First-principles data

We ran r2SCAN+rVV10 on AuInS₂ [P2₁, #4] and found that its mean Bader basin volume (Au) is 28.7 Å³, its mean Bader basin volume (In) is 16.2 Å³ and its mean Bader basin volume (S) is 25.8 Å³.
When YVO₄ [P4/nbm, #125] is calculated with r2SCAN, the mean Bader basin volume (Y) is 12.1 Å³, the mean Bader basin volume (V) is 6.8 Å³ and the mean Bader basin volume (O) is 12.8 Å³.
We ran r2SCAN on Ca₃Zr₂NbN₆ [C2/m, #12] and found that its mean Bader basin volume (Ca) is 11.5 Å³, its mean Bader basin volume (Zr) is 11.0 Å³, its mean Bader basin volume (Nb) is 10.7 Å³ and its mean Bader basin volume (N) is 14.5 Å³.
We ran r2SCAN on RhPt₂ [Cmcm, #63] and found that its mean Bader basin volume (Rh) is 13.4 Å³ and its mean Bader basin volume (Pt) is 15.6 Å³.